Calculated properties

With r2SCAN molecular dynamics, we obtain for the recoil ejection of SiCl(OH) from the surface of rearranged form of amorphous SiO2 with OH, then modified (added HCl: 1.4 per nm²) (kick along the outward normal to the group SiCl(OH) as a whole, which has 2 Si-O bonds to the surface and whose Si lies 2.65 Å below the highest atom, 1.45 nm² cell at 0 K) (remark: not checked against measurements; may be off, as the trajectory didn't conserve energy well; a learned potential made the glass) an estimated asymptotic outward kinetic energy of SiClO(OH) for an initial recoil energy of 17.84 eV of 0.14 eV.